{"compound": "amorphous In-Zn-O with In:Zn = 2:1", "system": "In atom (bonded to 6 O; 2.94 Å from the defect) at two interstitial H from a split H2 (charge 0; as one H on metal and a hydroxyl; the metals nearest to either H are Zn at 1.7 Å, In at 2.1 Å, In at 2.6 Å, In at 2.8 Å and In at 2.9 Å)", "method": "HSE06 on r2SCAN geometries", "remark": "such values missed their lab check, which had only other elements; a learned potential made the glass", "C_Q (e²qQ/h) of ¹¹⁵In [MHz]": -333}